First-principles data

Formula; Space group; Functional; Remark; Energy of mixing from K2BaSrI6 and Rb2BaSrI6 in the R3 structure [meV/atom]
RbKBaSrI6; R3; hybrid DFT (HSE06); doubtful: it includes the strain energy of another functional's geometry; 1.224